oxygen interstitial (O_i) in amorphous InGaZnO4 / HSE06 (remark: a learned potential made the glass; not checked against measurements; it may sooner change its charge at some sites; a lower hop is often missed) / standard deviation over sites of the lowest single-hop barrier (charge -2, the spare oxide ion moves on): 0.31 eV